CaBiIrO6 (space group P-31c) by r2SCAN meta-GGA -> modulus of the bismuth nuclear quadrupole coupling e²Qq/h 15.4 MHz, highest zero-field quadrupole resonance frequency of the Bi nuclei 2.43 MHz, electric field gradient V$_{zz}$ at Ir -3.00 ×10²¹ V/m², Ir quadrupolar asymmetry parameter η$_{Q}$ 0.55, modulus of the iridium nuclear quadrupole coupling e²Qq/h 59.1 MHz, highest zero-field quadrupole resonance frequency of the Ir nuclei 31.0 MHz
Ca$_{3}$La$_{2}$Au$_{2}$ (space group No. 12) by r2SCAN meta-GGA -> modulus of the gold nuclear quadrupole coupling e²Qq/h 261 MHz, highest zero-field quadrupole resonance frequency of the Au nuclei 144 MHz
La$_{2}$AuO$_{2}$ (space group No. 139) by r2SCAN meta-GGA -> modulus of the gold nuclear quadrupole coupling e²Qq/h 444 MHz, highest zero-field quadrupole resonance frequency of the Au nuclei 222 MHz
Mg$_{2}$IrGe$_{2}$ (space group No. 127) by r2SCAN meta-GGA -> modulus of the iridium nuclear quadrupole coupling e²Qq/h 584 MHz, highest zero-field quadrupole resonance frequency of the Ir nuclei 292 MHz
CaLa$_{2}$YIr (space group No. 123) by r2SCAN meta-GGA -> modulus of the iridium nuclear quadrupole coupling e²Qq/h 512 MHz, highest zero-field quadrupole resonance frequency of the Ir nuclei 256 MHz
La2Ir3AuGa4 (space group P-4m2) by r2SCAN meta-GGA -> modulus of the gold nuclear quadrupole coupling e²Qq/h 167 MHz, highest zero-field quadrupole resonance frequency of the Au nuclei 83.3 MHz
LaIr2B2 (space group Fddd) by r2SCAN meta-GGA -> modulus of the iridium nuclear quadrupole coupling e²Qq/h 462 MHz, highest zero-field quadrupole resonance frequency of the Ir nuclei 243 MHz
La$_{6}$Ir$_{2}$Pt (space group No. 162) by r2SCAN meta-GGA -> modulus of the iridium nuclear quadrupole coupling e²Qq/h 55.7 MHz, highest zero-field quadrupole resonance frequency of the Ir nuclei 27.8 MHz, electric field gradient V$_{zz}$ at Pt 4.56 ×10²¹ V/m², Pt quadrupolar asymmetry parameter η$_{Q}$ 0.00
MnIrSi (space group No. 189) by r2SCAN meta-GGA -> modulus of the iridium nuclear quadrupole coupling e²Qq/h 182 MHz, highest zero-field quadrupole resonance frequency of the Ir nuclei 96.5 MHz
MoRuRhIr (space group No. 47) by r2SCAN meta-GGA -> modulus of the iridium nuclear quadrupole coupling e²Qq/h 60.6 MHz, highest zero-field quadrupole resonance frequency of the Ir nuclei 30.6 MHz
BaIr2Zn3 (space group Cmcm) by r2SCAN meta-GGA -> modulus of the iridium nuclear quadrupole coupling e²Qq/h 743 MHz, highest zero-field quadrupole resonance frequency of the Ir nuclei 378 MHz
Mg$_{2}$Au$_{2}$Ga$_{3}$ (space group No. 12) by r2SCAN meta-GGA -> modulus of the gold nuclear quadrupole coupling e²Qq/h 89.1 MHz, highest zero-field quadrupole resonance frequency of the Au nuclei 46.1 MHz
CaIrGe$_{2}$ (space group No. 63) by r2SCAN meta-GGA -> modulus of the iridium nuclear quadrupole coupling e²Qq/h 208 MHz, highest zero-field quadrupole resonance frequency of the Ir nuclei 109 MHz
BaPdPtAu$_{3}$ (space group No. 187) by r2SCAN meta-GGA -> modulus of the gold nuclear quadrupole coupling e²Qq/h 377 MHz, highest zero-field quadrupole resonance frequency of the Au nuclei 197 MHz
LiLaPu$_{2}$N$_{4}$ (space group No. 63) by r2SCAN meta-GGA -> modulus of the lanthanum nuclear quadrupole coupling e²Qq/h 34.8 MHz, highest zero-field quadrupole resonance frequency of the La nuclei 7.41 MHz
LaIr2AlB (space group Cmcm) by r2SCAN meta-GGA -> modulus of the iridium nuclear quadrupole coupling e²Qq/h 293 MHz, highest zero-field quadrupole resonance frequency of the Ir nuclei 147 MHz